Ga2AlSb3 (Cm, #8), Cm ordered phase / SCAN (remark: doubtful: it includes the strain energy of another functional's geometry) / formation energy -0.17 eV per atom
Hf5TiN6 (P4/mmm) / DFT (PBE) (remark: doubtful: it includes the strain energy of another functional's geometry) / formation energy -1.81 eV per atom
Sn6O (P-31m, #162) / DFT (PBEsol) / formation energy -0.18 eV per atom
AuBiTe4 (P2/m, #10) / DFT (PBE) (remark: doubtful: it includes the strain energy of another functional's geometry) / formation energy -0.08 eV per atom
ZnCd3S4 (Cm, #8), ordered, space group P1, 46% unlike pairs / DFT (PBEsol) / formation energy -0.66 eV per atom
B2 LiAg / DFT (PBEsol) / formation energy -0.18 eV per atom
IrCoSi4 (P4/mmm) / DFT (PBEsol) / formation energy -0.55 eV per atom
Fe7Mn (P-6m2, #187) / MACE-MPA-0 (machine-learned potential) / formation energy 0.08 eV per atom